{"formula": "subsurface interstitial Cl under the Ni-terminated δ-Ni₂Si(100) surface", "case": "axes b < a < c, 1.9 Cl atoms/nm², most stable site 2.15 to 4.3 Å deep", "xc": "BEEF-vdW on rescaled rev-vdW-DF2 geometries", "remark": "the same calculation in rev-vdW-DF2 missed its lab check on pure metals; a whole plane shifted sideways, so it may depend on the slab's size; metastable, as a structure with a displaced host atom lies over 1 eV lower", "ΔE relative to on-surface Cl [eV]": 7.52}